First-principles data

La2YNi(100) surface (Pnma), film 10.4 angstroms in thickness | HSE06 | computed bandgap energy 0.00 eV
In4GeSb2Se (Fmm2) | r2SCAN | computed bandgap energy 0.00 eV
B5P2AsSb2(010) surface (Imm2), film 6.8 angstroms in thickness | HISS | computed bandgap energy 1.13 eV
LiZrCu2Au2 (Imm2) | r2SCAN | computed bandgap energy 0.00 eV